r2SCAN+rVV10 predicts that hexagonal SrPdBi in P6₃/mmc has an energy width ΔE of the hyperbolic window of 0.48 eV and an interband ε2 averaged over 800–2500 nm of 9.4.
DFT-r2SCAN gives tetragonal TaMn₂Al₅ in I4/mmm a mean Bader charge on tantalum atoms of -1.12 e, a mean Bader charge on manganese atoms of -0.76 e and a mean Bader charge on aluminum atoms of 0.53 e.